Simulation summary

[the learned potential PET-MAD, at its own relaxed structure and not DFT's] Th2CuSi3 (space group P-6m2): MLIP-relaxed volume = 20.17 Å³/atom, E_f (MLIP energies, MLIP-relaxed geometries) = -0.714 eV/atom, machine-learned force field energy above the hull of competing phases at MLFF-optimised geometries = 38 meV atom⁻¹
[the learned potential PET-MAD, at its own relaxed structure and not DFT's] Tl2IF (space group P63/mmc, #194): MLIP-relaxed volume = 30.20 Å³/atom, E_f (MLIP energies, MLIP-relaxed geometries) = -1.282 eV/atom, machine-learned force field energy above the hull of competing phases at MLFF-optimised geometries = 57 meV atom⁻¹
[the learned potential PET-OMATPES, at its own relaxed structure and not DFT's] V2ScB4C (space group R-3m, #166): MLIP-relaxed volume = 8.86 Å³/atom, E_f (MLIP energies, MLIP-relaxed geometries) = -0.769 eV/atom, machine-learned force field energy above the hull of competing phases at MLFF-optimised geometries = 28 meV atom⁻¹
[the learned potential PET-MAD, at its own relaxed structure and not DFT's] ZnCaSiH (space group P4/nmm, #129): MLIP-relaxed volume = 15.76 Å³/atom, E_f (MLIP energies, MLIP-relaxed geometries) = -0.368 eV/atom, machine-learned force field energy above the hull of competing phases at MLFF-optimised geometries = 103 meV atom⁻¹
[the learned potential PET-MAD, at its own relaxed structure and not DFT's] Pd2KAs2 (space group P4/mmm, #123): MLIP-relaxed volume = 22.48 Å³/atom, E_f (MLIP energies, MLIP-relaxed geometries) = -0.475 eV/atom, machine-learned force field energy above the hull of competing phases at MLFF-optimised geometries = 70 meV atom⁻¹
[the learned potential PET-MAD, at its own relaxed structure and not DFT's] RuLi2Ge (space group F-43m, #216): MLIP-relaxed volume = 12.74 Å³/atom, E_f (MLIP energies, MLIP-relaxed geometries) = -0.252 eV/atom, machine-learned force field energy above the hull of competing phases at MLFF-optimised geometries = 82 meV atom⁻¹
[the learned potential PET-MAD, at its own relaxed structure and not DFT's] BiSbS2 (space group R-3m, #166): MLIP-relaxed volume = 27.63 Å³/atom, E_f (MLIP energies, MLIP-relaxed geometries) = -0.118 eV/atom, machine-learned force field energy above the hull of competing phases at MLFF-optimised geometries = 211 meV atom⁻¹
[the learned potential PET-MAD, at its own relaxed structure and not DFT's] Nb6SiSb (space group Pm-3): MLIP-relaxed volume = 17.66 Å³/atom, E_f (MLIP energies, MLIP-relaxed geometries) = -0.364 eV/atom, machine-learned force field energy above the hull of competing phases at MLFF-optimised geometries = 63 meV atom⁻¹
[the learned potential PET-MAD, at its own relaxed structure and not DFT's] TaTiCaN3 (space group P3m1, #156): MLIP-relaxed volume = 11.21 Å³/atom, E_f (MLIP energies, MLIP-relaxed geometries) = -1.547 eV/atom, machine-learned force field energy above the hull of competing phases at MLFF-optimised geometries = 60 meV atom⁻¹
[the learned potential PET-MAD, at its own relaxed structure and not DFT's] In7Cd2Rb4As3 (space group P4mm, #99): MLIP-relaxed volume = 30.12 Å³/atom, E_f (MLIP energies, MLIP-relaxed geometries) = -0.369 eV/atom, machine-learned force field energy above the hull of competing phases at MLFF-optimised geometries = 35 meV atom⁻¹
[the learned potential PET-MAD, at its own relaxed structure and not DFT's] ThRb2Te3 (space group Cmc21, #36): MLIP-relaxed volume = 48.25 Å³/atom, E_f (MLIP energies, MLIP-relaxed geometries) = -1.359 eV/atom, machine-learned force field energy above the hull of competing phases at MLFF-optimised geometries = 151 meV atom⁻¹
[the learned potential PET-MAD, at its own relaxed structure and not DFT's] Ca3Ag2KO6 (space group Cm, #8): MLIP-relaxed volume = 14.15 Å³/atom, E_f (MLIP energies, MLIP-relaxed geometries) = -1.865 eV/atom, machine-learned force field energy above the hull of competing phases at MLFF-optimised geometries = 53 meV atom⁻¹
[the learned potential PET-MAD, at its own relaxed structure and not DFT's] LaSrP2 (space group R-3m, #166): MLIP-relaxed volume = 28.62 Å³/atom, E_f (MLIP energies, MLIP-relaxed geometries) = -1.403 eV/atom, machine-learned force field energy above the hull of competing phases at MLFF-optimised geometries = 136 meV atom⁻¹
[the learned potential PET-MAD, at its own relaxed structure and not DFT's] Rh3Cs2S6 (space group P-31m, #162): MLIP-relaxed volume = 24.31 Å³/atom, E_f (MLIP energies, MLIP-relaxed geometries) = -0.828 eV/atom, machine-learned force field energy above the hull of competing phases at MLFF-optimised geometries = 11 meV atom⁻¹
[the learned potential PET-MAD, at its own relaxed structure and not DFT's] ThTc2 (space group Fd-3m): MLIP-relaxed volume = 19.50 Å³/atom, E_f (MLIP energies, MLIP-relaxed geometries) = -0.098 eV/atom, machine-learned force field energy above the hull of competing phases at MLFF-optimised geometries = 41 meV atom⁻¹
[the learned potential PET-MAD, at its own relaxed structure and not DFT's] ZrC2N4 (space group P2/m, #10): MLIP-relaxed volume = 17.44 Å³/atom, E_f (MLIP energies, MLIP-relaxed geometries) = -0.523 eV/atom, machine-learned force field energy above the hull of competing phases at MLFF-optimised geometries = 91 meV atom⁻¹